Simulation summary

Cd4ZnO5 in #160, Si_i by DFT-r2SCAN → ΔV on adding one Si atom 8.4 Å^3, difference in total cell magnetic moment (with minus without one interstitial Si atom) 0.00 μ_B
Ti7SiN8 in #225, Si_i by DFT-r2SCAN → ΔV on adding one Si atom 21.4 Å^3, difference in total cell magnetic moment (with minus without one interstitial Si atom) 0.00 μ_B
Fe4Pt in #87, Si_i by DFT-r2SCAN → ΔV on adding one Si atom 23.2 Å^3, difference in total cell magnetic moment (with minus without one interstitial Si atom) -1.4 μ_B
orthorhombic MnGeN2, Si_i by DFT-r2SCAN → ΔV on adding one Si atom 19.6 Å^3, difference in total cell magnetic moment (with minus without one interstitial Si atom) 0.00 μ_B